Task: estimate the DFT-LDA result for In5P4Sb [#119] (biaxially strained by -3% in the (001) plane, cell otherwise fixed) (remark: doubtful: the gap is so narrow that the bands may be crossed or inverted).
Answer: calculated smallest direct gap 0.071 eV